DFT results

Within PBEsol+D3(BJ), monoclinic MgCu5S6 (No. 8) is found to have a D(E) averaged from about 0.4 eV below to about 0.4 eV above EF of 0.746 states/eV per atom.

A neutral Nb vacancy defect in Cr3Si-type Nb3Rh (32-atom cell) was studied in DFT-PBEsol, where its D(E) averaged from about 0.4 eV below to about 0.4 eV above EF equals 0.935 states/eV per atom.

Within DFT (LDA), a neutral N interstitial in NiB (Cmcm) (24-atom cell) is found to have a D(E) averaged from about 0.4 eV below to about 0.4 eV above EF of 0.350 states/eV per atom.

Within DFT-PBE, a neutral O vacancy defect (next to 1 Ti and 2 V) in orthorhombic TiVO4 (No. 65) (24-atom cell) is found to have a D(E) averaged from about 0.4 eV below to about 0.4 eV above EF of 0.416 states/eV per atom, a spin polarization near the Fermi level of 80.17 %, a total spin magnetic moment of the cell of 5.999 μB and a highest spin magnetic moment among all atomic sites of 1.346 μB.

Within DFT-PBE, a neutral F interstitial in RuO2 (P42/mnm) (24-atom cell) is found to have a D(E) averaged from about 0.4 eV below to about 0.4 eV above EF of 0.637 states/eV per atom.

Within DFT-PBEsol, tetragonal BaPd2PAs (No. 99) (remark: doubtful) is found to have a D(E) averaged from about 0.4 eV below to about 0.4 eV above EF of 0.411 states/eV per atom.

An O-on-N substitution in rhombohedral La2NP (No. 166) (under +1% of biaxial strain in the (0001) plane ({111} on the underlying cubic axes), 1 in 7) was studied in DFT-r2SCAN, where its D(E) averaged from about 0.4 eV below to about 0.4 eV above EF equals 0.120 states/eV per atom.

Pb substituting for In (site 1 of 2) in CaIn2Si2 (P4mm) (8.33% Pb) was studied in DFT-PBEsol, where its D(E) averaged from about 0.4 eV below to about 0.4 eV above EF equals 0.227 states/eV per atom.

Within MS2, rhombohedral Li2Si (No. 166) is found to have a D(E) averaged from about 0.4 eV below to about 0.4 eV above EF of 0.190 states/eV per atom.

Within DFT-PBE, a F-on-O substitution (next to 1 Si) in orthorhombic MoSiO4 (No. 65) (25% F) is found to have a D(E) averaged from about 0.4 eV below to about 0.4 eV above EF of 0.389 states/eV per atom.

The (010) surface of MnP-type PdGe (Pnma) (7.0 Å film) was studied in DFT-PBEsol, where its D(E) averaged from about 0.4 eV below to about 0.4 eV above EF equals 0.419 states/eV per atom.

Within DFT-PBE, Ba3N (P63/mcm) is found to have a D(E) averaged from about 0.4 eV below to about 0.4 eV above EF of 0.874 states/eV per atom.

Within DFT-PBE, a neutral La vacancy in LaNi2P2 (I4/mmm) (25-atom cell) is found to have a D(E) averaged from about 0.4 eV below to about 0.4 eV above EF of 0.577 states/eV per atom.

Within DFT-PBEsol, trigonal SnSi3Ge4 (No. 156) is found to have a D(E) averaged from about 0.4 eV below to about 0.4 eV above EF of 0.069 states/eV per atom.

Mn2Fe3Co3 (R-3m) was studied in DFT-r2SCAN, where its D(E) averaged from about 0.4 eV below to about 0.4 eV above EF equals 0.617 states/eV per atom, its spin polarization near the Fermi level equals -6.72 % and its highest spin magnetic moment among all atomic sites equals 3.035 μB.

Within DFT-PBE, trigonal SnSi2Ge3 (No. 156) is found to have a D(E) averaged from about 0.4 eV below to about 0.4 eV above EF of 0.084 states/eV per atom.

Within DFT-PBEsol, tetragonal LaIrGe3 (No. 107) is found to have a D(E) averaged from about 0.4 eV below to about 0.4 eV above EF of 0.308 states/eV per atom.

spinel ZnFe2O4 (No. 227) was studied in DFT-PBEsol (remark: not the ground state; doubtful), where its D(E) averaged from about 0.4 eV below to about 0.4 eV above EF equals 0.998 states/eV per atom and its highest spin magnetic moment among all atomic sites equals 3.312 μB. In experiments on it, the ordered moment is 4 μB (for Fe, 4.2 K).

A P-on-C substitution (next to 4 Si) in rhombohedral SnSi3C2Ge2 (No. 160) (25% P) was studied in DFT-PBEsol, where its D(E) averaged from about 0.4 eV below to about 0.4 eV above EF equals 0.190 states/eV per atom.

orthorhombic Mn3Co2IrGe6 (No. 65) was studied in WC, where its D(E) averaged from about 0.4 eV below to about 0.4 eV above EF equals 0.631 states/eV per atom, its spin polarization near the Fermi level equals 5.27 % and its highest spin magnetic moment among all atomic sites equals 1.916 μB.

Within rev-vdW-DF2, rhombohedral Al4HfZrC5 (No. 160) is found to have a D(E) averaged from about 0.4 eV below to about 0.4 eV above EF of 0.160 states/eV per atom.

Within optB88-vdW, a Nb-on-Ta substitution in hexagonal TaMoS2Se2 (No. 187) (1 in 4) (remark: doubtful) is found to have a D(E) averaged from about 0.4 eV below to about 0.4 eV above EF of 0.402 states/eV per atom.

Within DFT-PBEsol, a neutral Sn vacancy defect (site 2 of 2) in orthorhombic Au3Cu3Sn2 (No. 38) (32-atom cell) is found to have a D(E) averaged from about 0.4 eV below to about 0.4 eV above EF of 0.292 states/eV per atom.

Within optB88-vdW, tetragonal Ba2TiNbO6 (No. 123) is found to have a D(E) averaged from about 0.4 eV below to about 0.4 eV above EF of 0.210 states/eV per atom.